compound; case; theory; remark; encounter complex energy relative to the infinitely separated molecule and glass [eV]
amorphous SiOCN with 11 at.% H (Si40O40N18C10H14 model); reaction Si-N + CH3OH → Si-OCH3 + H-N of one molecule with one Si-N bond, single bond of length 1.72 Å chosen for a low saddle-point energy, nearest neighbours 1 O and 3 N for the attacked Si, 1 H and 2 Si for the leaving N, angles to the bond at the latter 116° and 116°; r²SCAN+rVV10; "not checked against measurements; the glass is a bond-switching model"; -0.98
hybrid organosilica glass (SiCOH) with CH2 substituted for one in four bridging oxygens (simulation cell Si32C16O48H32); reaction Si-C + CH3OH → Si-OCH3 + H-C of one molecule with one Si-C bond, a single typical 1.85 Å bond between the attacked Si (bound to 2 O, 2 C) and the leaving C (bound to 2 H, 2 Si, angles to the bond 109°, 109°, 110°); r²SCAN+rVV10; "not checked against measurements; the glass is a bond-switching model"; -0.20
GeSe in the amorphous state; reaction Ge-Ge + HF → Ge-F + H-Ge of one molecule with one Ge-Ge bond, representative site, bond length 2.5 Å, first shell of attacked Ge: 2 Se + 2 Ge, first shell of leaving Ge: 2 Se + 2 Ge at 92°, 99°, 144° to the bond; r²SCAN on r²SCAN+rVV10 geometries; "not checked against measurements; a learned potential made the glass"; -0.35
Nb2O5 in the amorphous state; reaction Nb-O + CH3OH → Nb-OCH3 + H-O of one molecule with one Nb-O bond, one scissile bond of 2.05 Å selected for a low-lying transition state, with 6 O around the target Nb and 2 Nb around the leaving O, whose other bond is at 135° to it; PBE0-D3(BJ) on r²SCAN+rVV10 geometries; "not checked against measurements; a learned potential made the glass; the search is unsure in glasses with a metal"; -0.81
Na2Si2O5 in the amorphous state; reaction Si-O + HF → Si-F + H-O of one molecule with one Si-O bond, one scissile bond (1.57 Å, chosen for a low TS), attacked Si center bound to 4 O, leaving-group O to 1 Si and 3 Na at 94°, 99° and 127° to the scissile bond; rev-vdW-DF2 on r²SCAN+rVV10 geometries; "not checked against measurements; a learned potential made the glass; other bonds change too; the search is unsure in glasses with a metal"; -0.74
ZrSiO4 in the amorphous state; reaction Si-O + NH3 → Si-NH2 + H-O of one molecule with one Si-O bond, single typical site, bond length 1.64 Å, target Si coordination: 4 O, leaving O coordination: 1 Si and 2 Zr, angles to the bond at O: 113°, 132°; r²SCAN+rVV10; "not checked against measurements; a learned potential made the glass; other bonds change too; the search is unsure in glasses with a metal"; -1.24
HfSiO4 in the amorphous state; reaction Hf-O + CH3OH → Hf-OCH3 + H-O of one molecule with one Hf-O bond, local geometry of one 1.98 Å bond selected for an energetically low transition state: target Hf linked to 6 O, outgoing O to 1 Si and 1 Hf at 142° relative to the reacting bond; r²SCAN+rVV10; "not checked against measurements; a learned potential made the glass; other bonds change too; the search is unsure in glasses with a metal"; -1.00
amorphous Si52N56H16 (a model of Si-rich SiN:H at 13 at.% H concentration); reaction Si-H + HCl → Si-Cl + H2 of one molecule with one Si-H bond, at one 1.5 Å bond picked for a low transition state and for a low product, with the attacked Si bonded to 1 H, 2 N and 1 Si, and the leaving H to 1 Si; r²SCAN+rVV10; "not checked against measurements; the glass is a bond-switching model"; -0.38
amorphous SnO2; reaction Sn-O + H2O → Sn-OH + H-O of one molecule with one Sn-O bond, at one 2.04 Å bond picked as typical, with the attacked Sn bonded to 7 O, and the leaving O to 3 Sn at angles of 109° and 133° to the bond; r²SCAN+rVV10; "not checked against measurements; a learned potential made the glass; other bonds change too; the search is unsure in glasses with a metal"; 0.58
amorphous silicon oxycarbide with 9% C and no H (modelled as Si42C10O64); reaction Si-O + CH3OH → Si-OCH3 + H-O of one molecule with one Si-O bond, at one 1.67 Å bond picked as typical, with the attacked Si bonded to 3 O and 1 C, and the leaving O to 2 Si at an angle of 131° to the bond; r²SCAN on r²SCAN+rVV10 geometries; "not checked against measurements; the glass is a bond-switching model; other bonds change too"; -0.25
carbon-doped oxide (SiCOH) with one CH3 per Si (amorphous Si22C22O33H66 model); reaction Si-CH3 + HBr → Si-Br + CH4 of one molecule with one Si-CH3 bond, a single typical 1.84 Å bond between the attacked Si (bound to 3 O, 1 C) and the leaving C (bound to 3 H, 1 Si, angles to the bond 109°, 112°, 112°); r²SCAN on r²SCAN+rVV10 geometries; "not checked against measurements; the glass is a bond-switching model"; -0.23
Y2Si2O7 in the amorphous state; reaction Y-O + NH3 → Y-NH2 + H-O of one molecule with one Y-O bond, one representative scissile bond (2.3 Å), attacked Y centre bound to 7 O, leaving-group O bound to 4 Y at 98°, 105° and 125° to the scissile bond; rev-vdW-DF2 on r²SCAN+rVV10 geometries; "not checked against measurements; a learned potential made the glass; other bonds change too; the search is unsure in glasses with a metal"; -0.14